DFT results

With r2SCAN on HSE06 geometries, we obtain for O on N's site next to Zn on Al's site in wurtzite AlN (space group P63mc) (charge +1, spin 1/2, about Cs symmetry, nucleus: N with 3 Al at 1.91 Å and 1 Zn at 2.13 Å, with the most spin) (remark: in a test radical the isotropic part was over 25% off the all-electron value) a ¹⁴N Fermi contact hyperfine constant of 24.0 MHz and a dipolar hyperfine coupling T of ¹⁴N (A∥ = A_iso + 2T) of 20.4 MHz.